DFT results

Calculations on gaseous SbO(OH)2 (name: dihydroxooxoantimony) with ωB97X-D3(BJ) yield a shortest Sb-O distance (center to ligand) of 1.933 Å, a longest Sb-O distance (center to ligand) of 1.964 Å, a smallest O-Sb-O angle of 94 degrees and a largest O-Sb-O angle of 101 degrees. Calculations on gaseous SbO2(OH)⁺ (doublet, cation of: hydroxodioxoantimony) with ωB97X-D3(BJ) yield a shortest Sb-O distance (center to ligand) of 1.768 Å, a longest Sb-O distance (center to ligand) of 1.915 Å, a smallest O-Sb-O angle of 98 degrees and a largest O-Sb-O angle of 133 degrees.